Calculated properties

Within HSE06 hybrid DFT, Y on Hf's site next to Zr on Hf's site in HfO2 [Pca21] (charge 0, spin 1/2, about C1 symmetry, nucleus: O with 2 Hf at 2.02 to 2.13 Å and 1 Y at 2.43 Å, 2.35 Å from the atom with the most spin) (remark: the electron may be partly the host's own) is found to have a ¹⁷O A-tensor eigenvalue of smallest magnitude of 16.0 MHz, a ¹⁷O HFC principal value A$_{ii}$ (second largest in magnitude) of 17.2 MHz, a largest-magnitude principal value of the ¹⁷O hyperfine tensor of -157 MHz and a core-polarisation term of the isotropic ¹⁷O HFCC of 49.8 MHz.
Within HSE06 hybrid DFT, Hf on Al's site next to a vacancy of Al in α-Al2O3 [R-3c] (charge +2, spin 2, about C1 symmetry, nucleus: O with 3 Al at 1.89 to 1.96 Å, 3.22 Å from the atom with the most spin) (remark: the ground state is unsure) is found to have a ¹⁷O A-tensor eigenvalue of smallest magnitude of 17.6 MHz, a ¹⁷O HFC principal value A$_{ii}$ (second largest in magnitude) of 18.4 MHz, a largest-magnitude principal value of the ¹⁷O hyperfine tensor of -74.5 MHz and a core-polarisation term of the isotropic ¹⁷O HFCC of 26.1 MHz.
The N$_\text{O}$-Nb$_\text{Zr}$ associate in monoclinic ZrO$_2$ (charge -1, spin 1/2, on the O site with 4 Zr at a mean 2.21 Å, about C1 symmetry, nucleus: O with 1 Nb at 2.03 Å and 2 Zr at 2.08 to 2.14 Å, 2.03 Å from the atom with the most spin) was studied in HSE06 hybrid DFT, where its ¹⁷O A-tensor eigenvalue of smallest magnitude equals -2.82 MHz, its ¹⁷O HFC principal value A$_{ii}$ (second largest in magnitude) equals 5.94 MHz, its largest-magnitude principal value of the ¹⁷O hyperfine tensor equals 8.12 MHz and its core-polarisation term of the isotropic ¹⁷O HFCC equals 0.59 MHz.
The Ti$_\text{Mg}$-H$_\text{i}$ associate in MgO (charge -1, spin 1, about C3v symmetry, nucleus: O with 6 Mg at 2.07 to 2.13 Å, 4.72 Å from the atom with the most spin, mean of 6 alike) was studied in HSE06 hybrid DFT, where its ¹⁷O A-tensor eigenvalue of smallest magnitude equals -0.15 MHz, its ¹⁷O HFC principal value A$_{ii}$ (second largest in magnitude) equals -0.18 MHz, its largest-magnitude principal value of the ¹⁷O hyperfine tensor equals -0.52 MHz and its core-polarisation term of the isotropic ¹⁷O HFCC equals 0.01 MHz.